Calculated properties

crystal  space group  case  method  remark  result
Ag4In  C2/m, no. 12  -  PET-MAD-S 1.6 (machine-learned potential)  doubtful  frequency of the lowest Γ-point optical mode (negative values denote imaginary frequencies) 83.64 1/cm
WZrMo2S8  P-6m2  -  r²SCAN+D3(BJ)  -  frequency of the lowest Γ-point optical mode (negative values denote imaginary frequencies) 17.93 1/cm
Sn3Ge8C  P3m1, no. 156  -  MACE-MPA-0 (machine-learned potential)  -  frequency of the lowest Γ-point optical mode (negative values denote imaginary frequencies) 28.95 1/cm
V4LiCuC2  P-6m2, no. 187  -  PBEsol  -  frequency of the lowest Γ-point optical mode (negative values denote imaginary frequencies) 45.52 1/cm; ρ_ph(300 K) in the ab plane 50.68 uOhm cm; phonon contribution to the c-axis resistivity at 300 K 54.06 uOhm cm; e-ph coupling constant 0.616; mean free path of electrons at 300 K 2.628 nm
Li2NiO2  P-3m1, no. 164  -  CHGNet 0.3.0 (machine-learned potential)  -  frequency of the lowest Γ-point optical mode (negative values denote imaginary frequencies) 217.1 1/cm
cubic gallium(III) antimonide  -  strained +2.4% in shear between [001] and [110]  PBEsol  -  frequency of the lowest Γ-point optical mode (negative values denote imaginary frequencies) 217.6 1/cm
YGeS  P4/nmm, no. 129  -  MACE-MPA-0 (machine-learned potential)  -  frequency of the lowest Γ-point optical mode (negative values denote imaginary frequencies) 47.96 1/cm
Ti4Zn  I4/mmm  -2.4% biaxial strain in the (100) plane  r²SCAN  -  frequency of the lowest Γ-point optical mode (negative values denote imaginary frequencies) 123.7 1/cm
Nb5WC3N3  P3m1, no. 156  -  PET-OMAD-S (machine-learned potential)  -  frequency of the lowest Γ-point optical mode (negative values denote imaginary frequencies) 75.12 1/cm
HfTiSe2Te2  Pm, no. 6  biaxially strained by +1.5% in the (100) plane, cell otherwise fixed  r²SCAN+D3(BJ)  -  frequency of the lowest Γ-point optical mode (negative values denote imaginary frequencies) 72.16 1/cm
NiPt5Fe2  I4/mmm, no. 139  -  EAM (force field)  -  frequency of the lowest Γ-point optical mode (negative values denote imaginary frequencies) 60.19 1/cm
In5GaP4Bi2  P3m1, no. 156  -  PET-MAD-S 1.6 (machine-learned potential)  -  frequency of the lowest Γ-point optical mode (negative values denote imaginary frequencies) 21.91 1/cm